compound & symmetry & method & theoretical min. direct gap [eV] & theoretical SOC-corrected band gap [eV] \\
\hline
C20H16N2 & P21 & HSE & 3.17 & 3.14 \\
K$_2$La$_4$Cu$_4$S$_9$ & No. 12 & HSE & 1.97 & 1.81 \\